DFT results

According to ωB97X-D3(BJ), the gas-phase abstraction MoHCp(CO)3 + Cl → MoCp(CO)3 + HCl has a first reactant's reacting Mo–H bond length of 1.70 Å, a BO_Mayer(Mo–H) of the reacting bond in reactant 1 of 0.72 and a Mo Hirshfeld charge (first reactant) of 0.30 e.